[ωB97X-D3(BJ)] gaseous La(iPrCp)3⁻, doublet, rearranged, anion of: tris(isopropylcyclopentadienyl)lanthanum: Hirshfeld charge on the La atom = 0.42 e, Hirshfeld spin population on the La atom = 0.60
[ωB97X-D3(BJ)] gaseous LaO(OH)⁻, doublet, anion of: hydroxooxolanthanum: Hirshfeld charge on the La atom = 0.12 e, Hirshfeld charge on the lone O on the central La = -0.70 e, Hirshfeld charge on the hydroxo ligand = -0.42 e, Hirshfeld spin population on the La atom = 0.99, Hirshfeld spin population on the lone O on the central La = 0.00, Hirshfeld spin population on the hydroxo ligand = 0.01
[ωB97X-D3(BJ)] gaseous LaEtCl2, name: dichloro(ethyl)lanthanum: Hirshfeld charge on the La atom = 0.89 e, Hirshfeld charge on the ethyl ligand = -0.18 e, Hirshfeld charge on each Cl atom = -0.35 e
[ωB97X-D3(BJ)] gaseous La(CF3)2, name: bis(trifluoromethyl)lanthanum (remark: the neutral has a lower form): Hirshfeld charge on the La atom = 0.67 e, Hirshfeld charge on each trifluoromethyl ligand = -0.33 e, Hirshfeld spin population on the La atom = 0.95, Hirshfeld spin population on each trifluoromethyl ligand = 0.02
[ωB97X-D3(BJ)] gaseous LaCl2I⁻, doublet, anion of: dichloroiodolanthanum: Hirshfeld charge on the La atom = 0.26 e, Hirshfeld charge on each Cl atom = -0.42 e, Hirshfeld charge on the I atom = -0.41 e, Hirshfeld spin population on the La atom = 0.94, Hirshfeld spin population on each Cl atom = 0.02, Hirshfeld spin population on the I atom = 0.03
[ωB97X-D3(BJ)] gaseous LaCl2(NEtMe)⁻, doublet, anion of: dichloro(ethylmethylamido)lanthanum: Hirshfeld charge on the La atom = 0.23 e, Hirshfeld charge on each Cl atom = -0.43 e, Hirshfeld charge on the ethylmethylamido ligand = -0.38 e, Hirshfeld spin population on the La atom = 0.92, Hirshfeld spin population on each Cl atom = 0.01, Hirshfeld spin population on the ethylmethylamido ligand = 0.05
[ωB97X-D3(BJ)] gaseous La(tBu)Cl2, name: (tert-butyl)dichlorolanthanum: Hirshfeld charge on the La atom = 0.80 e, Hirshfeld charge on the tert-butyl ligand = -0.09 e, Hirshfeld charge on each Cl atom = -0.36 e
[ωB97X-D3(BJ)] gaseous La(SMe)3⁺, doublet, cation of: tris(methanethiolato)lanthanum: Hirshfeld charge on the La atom = 0.91 e, least positive Hirshfeld charge on one methanethiolato ligand = -0.07 e, most positive Hirshfeld charge on one methanethiolato ligand = 0.09 e, Hirshfeld spin population on the La atom = 0.01, lowest Hirshfeld spin population on one methanethiolato ligand = 0.00, highest Hirshfeld spin population on one methanethiolato ligand = 0.54
[ωB97X-D3(BJ)] gaseous La(CF3)2⁻, triplet, rearranged, anion of: bis(trifluoromethyl)lanthanum: Hirshfeld charge on the La atom = 0.33 e, Hirshfeld spin population on the La atom = 1.10
[ωB97X-D3(BJ)] gaseous La(iPrCp)3, name: tris(isopropylcyclopentadienyl)lanthanum: Hirshfeld charge on the La atom = 0.51 e, least positive Hirshfeld charge on one isopropylcyclopentadienyl ligand = -0.20 e, most positive Hirshfeld charge on one isopropylcyclopentadienyl ligand = -0.14 e
[ωB97X-D3(BJ)] gaseous LaMe3⁺, doublet, cation of: trimethyllanthanum: Hirshfeld charge on the La atom = 1.15 e, least positive Hirshfeld charge on one methyl ligand = -0.20 e, most positive Hirshfeld charge on one methyl ligand = 0.25 e, Hirshfeld spin population on the La atom = 0.13, lowest Hirshfeld spin population on one methyl ligand = 0.00, highest Hirshfeld spin population on one methyl ligand = 0.86
[ωB97X-D3(BJ)] gaseous LaH3, name: lanthanum trihydride: Hirshfeld charge on the La atom = 0.85 e, Hirshfeld charge on each H atom = -0.28 e
[ωB97X-D3(BJ)] gaseous LaCl2Br, name: bromodichlorolanthanum: Hirshfeld charge on the La atom = 0.94 e, Hirshfeld charge on each Cl atom = -0.32 e, Hirshfeld charge on the Br atom = -0.30 e
[ωB97X-D3(BJ)] gaseous LaF3⁻, doublet, anion of: lanthanum trifluoride: Hirshfeld charge on the La atom = 0.31 e, Hirshfeld charge on each F atom = -0.44 e, Hirshfeld spin population on the La atom = 0.98, Hirshfeld spin population on each F atom = 0.01
[ωB97X-D3(BJ)] gaseous La(OH)3⁻, doublet, anion of: trihydroxolanthanum: Hirshfeld charge on the La atom = 0.20 e, Hirshfeld charge on each hydroxo ligand = -0.40 e, Hirshfeld spin population on the La atom = 0.97, Hirshfeld spin population on each hydroxo ligand = 0.01
[ωB97X-D3(BJ)] gaseous LaCl3(C2H4)⁻, doublet, anion of: trichloro(ethylene)lanthanum: Hirshfeld charge on the La atom = 0.58 e, least positive Hirshfeld charge on one Cl atom = -0.43 e, most positive Hirshfeld charge on one Cl atom = -0.41 e, Hirshfeld charge on the ethylene ligand = -0.32 e, Hirshfeld spin population on the La atom = 0.25, lowest Hirshfeld spin population on one Cl atom = 0.00